DFT results

According to HSE06 on r2SCAN geometries, an In atom (bonded to 5 O; 2.91 Å from the defect) at interstitial H (charge -1; as H on metal; nearest metals Ga at 1.7 Å, In at 1.9 Å, In at 2.9 Å, In at 3.2 Å and Ga at 3.6 Å) in amorphous In-Ga oxide (In:Ga = 2:1) (remark: such values missed their lab check, which had only other elements; a learned potential made the glass; usually not the lowest form at this charge) has a ¹¹⁵In quadrupolar coupling constant C_Q of 162 MHz.
At the HSE06 on r2SCAN geometries level, an In atom (bonded to 6 O; 3.75 Å from the defect) at interstitial H (charge -1; as a hydroxyl; nearest metals In at 2.4 Å, In at 2.7 Å, In at 2.8 Å, Ga at 2.9 Å and In at 3.4 Å) in amorphous In-Ga-Zn-O (In:Ga:Zn = 10:1:1) (remark: such values missed their lab check, which had only other elements; a learned potential made the glass; the structure isn't a minimum in HSE06; it may ionize in a larger cell; metals trap two of the electrons, and in HSE06 such forms are almost never as stable as charge +1; includes a lasting rearrangement of the glass) shows a ¹¹⁵In quadrupolar coupling constant C_Q of 165 MHz.
At the HSE06 on r2SCAN geometries level, an In atom (bonded to 6 O; 3.98 Å from the defect) at an O vacancy holding one H (charge +1; as H on metal; the missing O was bonded to 1 In, 1 Ga and 2 Zn; nearest metals Ga at 1.9 Å, Zn at 2.3 Å, In at 2.5 Å, Zn at 2.6 Å and Ga at 3.2 Å) in amorphous In-Ga-Zn-O (In:Ga:Zn = 3:2:1) (remark: such values missed their lab check, which had only other elements; a learned potential made the glass; includes a lasting rearrangement of the glass; the sign means little, as η is near 1) shows a ¹¹⁵In quadrupolar coupling constant C_Q of 178 MHz.
At the HSE06 on r2SCAN geometries level, an In atom (bonded to 6 O at 2.10 to 2.27 Å) in amorphous In-Ga-O with In:Ga = 3:1 (non-defective cell, melt-quench realization 6) (remark: such values missed their lab check, which had only other elements; a learned potential made the glass) shows a ¹¹⁵In quadrupolar coupling constant C_Q of 200 MHz.
According to r²SCAN, an In atom (bonded to 6 O; to 5 O without the defect; 3.90 Å from the defect) at an O vacancy holding one H (charge +1; as H on metal; the missing O was bonded to 4 In; nearest metals In at 2.0 Å, In at 2.4 Å, In at 2.4 Å, In at 2.9 Å and In at 3.4 Å) in amorphous In-Zn-O with In:Zn = 5:1 (remark: such values missed their lab check, which had only other elements; a learned potential made the glass) has a ¹¹⁵In quadrupolar coupling constant C_Q of 301 MHz and an asymmetry parameter η of the electric field gradient tensor of 0.83.
At the HSE06 on r2SCAN geometries level, an In atom (bonded to 6 O at 2.06 to 2.25 Å) in In2O3 with an amorphous structure (non-defective cell, melt-quench realization 6) (remark: such values missed their lab check, which had only other elements; a learned potential made the glass) shows a ¹¹⁵In quadrupolar coupling constant C_Q of -128 MHz.
At the HSE06 on r2SCAN geometries level, an In atom (bonded to 5 O; 2.92 Å from the defect) at two interstitial H from a split H2 (charge 0; as one H on metal and a hydroxyl; the metals nearest to either H are Zn at 1.7 Å, Zn at 2.0 Å, In at 2.5 Å, In at 2.6 Å and In at 2.6 Å) in amorphous In-Ga-Zn-O (In:Ga:Zn = 5:1:3) (remark: such values missed their lab check, which had only other elements; a learned potential made the glass) shows a ¹¹⁵In quadrupolar coupling constant C_Q of -243 MHz.
At the r²SCAN level, an In atom (bonded to 5 O; 3.24 Å from the defect) at an O vacancy holding two H (charge 0; as two H on metals; the missing O was bonded to 3 In; nearest metals In at 2.1 Å, In at 2.2 Å, In at 2.2 Å, In at 3.0 Å and In at 3.4 Å) in amorphous In-Ga-Zn-O (In:Ga:Zn = 4:1:1) (remark: such values missed their lab check, which had only other elements; a learned potential made the glass) shows a ¹¹⁵In quadrupolar coupling constant C_Q of 240 MHz and an asymmetry parameter η of the electric field gradient tensor of 0.40.
According to HSE06 on r2SCAN geometries, an In atom (bonded to 5 O; 2.70 Å from the defect) at an O vacancy holding one H (charge +1; as H on metal; the missing O was bonded to 3 In and 1 Zn; nearest metals In at 2.1 Å, In at 2.2 Å, Zn at 2.6 Å, In at 2.7 Å and Zn at 2.9 Å) in amorphous In-Ga-Zn-O (In:Ga:Zn = 3:1:1) (remark: such values missed their lab check, which had only other elements; a learned potential made the glass) has a ¹¹⁵In quadrupolar coupling constant C_Q of -296 MHz.
At the r²SCAN level, an In atom (bonded to 5 O; 3.53 Å from the defect) at interstitial H (charge -1; as H on metal; nearest metals In at 1.9 Å, In at 2.0 Å, Ga at 3.2 Å, Ga at 3.2 Å and In at 3.5 Å) in amorphous In-Ga-O with In:Ga = 1:2 (remark: such values missed their lab check, which had only other elements; a learned potential made the glass; usually not the lowest form at this charge; includes a lasting rearrangement of the glass; the sign means little, as η is near 1) shows a ¹¹⁵In quadrupolar coupling constant C_Q of -285 MHz and an asymmetry parameter η of the electric field gradient tensor of 0.96.
At the HSE06 on r2SCAN geometries level, an In atom (bonded to 5 O and 1 H; to 5 O without the defect; 2.07 Å from the defect) at interstitial H (charge -1; as H on metal; nearest metals Ga at 1.7 Å, In at 2.1 Å, Zn at 3.5 Å, Ga at 3.6 Å and Ga at 3.8 Å) in amorphous In-Ga-Zn oxide (In:Ga:Zn = 1:2:1) (remark: such values missed their lab check, which had only other elements; a learned potential made the glass; usually not the lowest form at this charge; includes a lasting rearrangement of the glass) shows a ¹¹⁵In quadrupolar coupling constant C_Q of 416 MHz.
At the r²SCAN level, an In atom (bonded to 5 O at 2.03 to 2.32 Å) (the lower in coupling of 2 such) in amorphous In-Ga oxide (In:Ga = 1:1) (defect-free, quenched sample 7) (remark: such values missed their lab check, which had only other elements; a learned potential made the glass) shows a ¹¹⁵In quadrupolar coupling constant C_Q of -131 MHz and an asymmetry parameter η of the electric field gradient tensor of 0.23.
According to HSE06 on r2SCAN geometries, an In atom (bonded to 6 O; 3.97 Å from the defect) at interstitial H (charge -1; as H on metal; nearest metals Ga at 1.5 Å, Ga at 2.2 Å, Ga at 2.6 Å, Ga at 3.2 Å and Ga at 3.3 Å) in amorphous In-Ga-O with In:Ga = 1:5 (remark: such values missed their lab check, which had only other elements; a learned potential made the glass; usually not the lowest form at this charge) has a ¹¹⁵In quadrupolar coupling constant C_Q of 225 MHz.
According to HSE06 on r2SCAN geometries, an In atom (bonded to 5 O and 1 H; to 6 O without the defect; 2.04 Å from the defect) at an O vacancy holding two H (charge +2; as one H on metal and a hydroxyl; the missing O was bonded to 1 In, 1 Ga and 1 Zn; nearest metals Ga at 2.0 Å, In at 2.2 Å, Zn at 2.2 Å, Ga at 3.2 Å and Ga at 3.8 Å) in amorphous In-Ga-Zn-O (In:Ga:Zn = 1:4:1) (remark: such values missed their lab check, which had only other elements; a learned potential made the glass) has a ¹¹⁵In quadrupolar coupling constant C_Q of -309 MHz.
At the LAK on r2SCAN geometries level, an In atom (bonded to 6 O; 3.65 Å from the defect) at an O vacancy with one H 2.3 Å away (charge -1; as H on metal; the missing O was bonded to 2 In and 1 Ga; the metals nearest to the vacant site are Ga at 1.4 Å, In at 1.8 Å, In at 2.2 Å, Ga at 3.3 Å and Zn at 3.5 Å) in amorphous InGaZnO4 generated with a cooling rate of 3 K/ps (remark: such values missed their lab check, which had only other elements; a learned potential made the glass; metals trap two of the electrons, and in HSE06 such forms are almost never as stable as charge +1) shows a ¹¹⁵In quadrupolar coupling constant C_Q of 225 MHz.
At the HSE06 on r2SCAN geometries level, an In atom (bonded to 3 O and 2 H; to 5 O without the defect; 1.82 Å from the defect) at an O vacancy with two H 4.3 Å away (charge 0; as two H on metals; the missing O was bonded to 4 In; the metals nearest to the vacant site are In at 2.2 Å, In at 2.7 Å, In at 2.7 Å, In at 2.9 Å and Zn at 3.0 Å) in amorphous In-Zn-O with In:Zn = 1:2 (remark: such values missed their lab check, which had only other elements; a learned potential made the glass; includes a lasting rearrangement of the glass) shows a ¹¹⁵In quadrupolar coupling constant C_Q of -221 MHz.
At the r²SCAN level, an In atom (bonded to 6 O at 2.15 to 2.30 Å) in amorphous In-Ga-Zn-O (In:Ga:Zn = 2:1:3) (non-defective cell, melt-quench realization 4) (remark: such values missed their lab check, which had only other elements; a learned potential made the glass) shows a ¹¹⁵In quadrupolar coupling constant C_Q of 160 MHz and an asymmetry parameter η of the electric field gradient tensor of 0.40.
According to LAK on r2SCAN geometries, an In atom (bonded to 5 O; 2.74 Å from the defect) at interstitial H (charge +1; as a hydroxyl; nearest metals In at 2.6 Å, Zn at 2.6 Å, In at 2.7 Å, In at 2.7 Å and In at 3.0 Å) in amorphous In-Zn-O with In:Zn = 2:1 (remark: such values missed their lab check, which had only other elements; a learned potential made the glass; includes a lasting rearrangement of the glass) has a ¹¹⁵In quadrupolar coupling constant C_Q of -220 MHz.
According to r²SCAN, an In atom (bonded to 5 O at 2.05 to 2.23 Å) in amorphous In-Ga-Zn-O (In:Ga:Zn = 2:3:1) (non-defective cell, melt-quench realization 8) (remark: such values missed their lab check, which had only other elements; a learned potential made the glass) has a ¹¹⁵In quadrupolar coupling constant C_Q of 335 MHz and an asymmetry parameter η of the electric field gradient tensor of 0.46.
According to LAK on r2SCAN geometries, an In atom (bonded to 6 O; 3.86 Å from the defect) at an O vacancy holding one H (charge -1; as H on metal; the missing O was bonded to 4 Zn; nearest metals Zn at 1.8 Å, Zn at 1.9 Å, Zn at 2.1 Å, Zn at 2.1 Å and Ga at 3.5 Å) in amorphous In-Ga-Zn-O (In:Ga:Zn = 5:1:6) (remark: such values missed their lab check, which had only other elements; a learned potential made the glass; it may ionize in a larger cell; metals trap two of the electrons, and in HSE06 such forms are almost never as stable as charge +1) has a ¹¹⁵In quadrupolar coupling constant C_Q of 161 MHz.
According to r²SCAN, an In atom (bonded to 5 O; 2.73 Å from the defect) at interstitial H (charge +1; as a hydroxyl; nearest metals Zn at 2.4 Å, Zn at 2.5 Å, Zn at 2.5 Å, Zn at 2.6 Å and In at 2.7 Å) in amorphous In-Zn-O with In:Zn = 1:5 (remark: such values missed their lab check, which had only other elements; a learned potential made the glass) has a ¹¹⁵In quadrupolar coupling constant C_Q of 115 MHz and an asymmetry parameter η of the electric field gradient tensor of 0.43.
At the LAK on r2SCAN geometries level, an In atom (bonded to 5 O; 2.85 Å from the defect) at interstitial H (charge -1; as a hydroxyl; nearest metals Zn at 2.3 Å, Zn at 2.7 Å, Zn at 2.7 Å, Ga at 2.8 Å and In at 2.8 Å) in amorphous In-Ga-Zn oxide (In:Ga:Zn = 1:1:4) (remark: such values missed their lab check, which had only other elements; a learned potential made the glass; metals trap two of the electrons, and in HSE06 such forms are almost never as stable as charge +1; includes a lasting rearrangement of the glass) shows a ¹¹⁵In quadrupolar coupling constant C_Q of -205 MHz.
According to HSE06 on r2SCAN geometries, an In atom (bonded to 6 O; to 5 O without the defect; 2.67 Å from the defect) at interstitial H (charge +1; as a hydroxyl; nearest metals Zn at 2.4 Å, In at 2.7 Å, In at 2.7 Å, In at 2.8 Å and Zn at 2.9 Å) in amorphous In-Ga-Zn-O (In:Ga:Zn = 2:1:2) (remark: such values missed their lab check, which had only other elements; a learned potential made the glass) has a ¹¹⁵In quadrupolar coupling constant C_Q of 209 MHz.
At the LAK on r2SCAN geometries level, an In atom (bonded to 5 O; 3.28 Å from the defect) at interstitial H (charge +1; as a hydroxyl; nearest metals Zn at 2.3 Å, Zn at 2.3 Å, Zn at 2.6 Å, Zn at 2.9 Å and In at 3.0 Å) in amorphous In-Zn-O with In:Zn = 1:1 (remark: such values missed their lab check, which had only other elements; a learned potential made the glass) shows a ¹¹⁵In quadrupolar coupling constant C_Q of -152 MHz.
At the LAK on r2SCAN geometries level, an In atom (bonded to 6 O; to 5 O without the defect; 3.98 Å from the defect) at an O vacancy holding two H (charge +2; as one H on metal and a hydroxyl; the missing O was bonded to 4 In; nearest metals In at 2.1 Å, In at 2.3 Å, In at 2.3 Å, In at 2.6 Å and Ga at 3.5 Å) in amorphous In-Ga-Zn-O (In:Ga:Zn = 3:1:2) (remark: such values missed their lab check, which had only other elements; a learned potential made the glass) shows a ¹¹⁵In quadrupolar coupling constant C_Q of 126 MHz.